Simulation summary

Ti2SiGe (Pmmm), neutral Ti vacancy (site 2 of 2), 32-atom cell by DFT-PBE → average outward relaxation of the first-neighbor shell around the defect -0.031 angstrom, largest displacement of a host atom 0.078 angstrom
Pb4SnS5 (Immm), neutral lead vacancy defect (site 2 of 2), supercell size: 30 atoms by DFT-r2SCAN → average outward relaxation of the first-neighbor shell around the defect 0.090 angstrom, largest displacement of a host atom 0.351 angstrom
CuAu-type In0.5Ga0.5As, neutral gallium vacancy defect, supercell size: 32 atoms by DFT (LDA) → average outward relaxation of the first-neighbor shell around the defect -0.311 angstrom, largest displacement of a host atom 0.323 angstrom
BiSbSe3 (R3m), neutral antimony vacancy defect, supercell size: 35 atoms by PBE+D3(BJ) → average outward relaxation of the first-neighbor shell around the defect 0.042 angstrom, largest displacement of a host atom 0.124 angstrom
W3MoS2Se6 (Cm), neutral selenium-on-sulfur antisite (site 2 of 2), supercell size: 24 atoms by rev-vdW-DF2 → average outward relaxation of the first-neighbor shell around the defect 0.028 angstrom, largest displacement of a host atom 0.028 angstrom
In2GaAs2Sb (Cm), neutral Ga-on-Sb antisite, 30-atom cell by DFT-PBE → average outward relaxation of the first-neighbor shell around the defect -0.136 angstrom, largest displacement of a host atom 0.168 angstrom
In2AlP2As (P-3m1), neutral arsenic vacancy defect, supercell size: 24 atoms by DFT (LDA) → average outward relaxation of the first-neighbor shell around the defect 0.051 angstrom, largest displacement of a host atom 0.073 angstrom
ordered Mg0.5Zn0.5O (C2/m), neutral oxygen vacancy defect (next to 3 Mg and 3 Zn), supercell size: 32 atoms by DFT-PBE → average outward relaxation of the first-neighbor shell around the defect -0.055 angstrom, largest displacement of a host atom 0.335 angstrom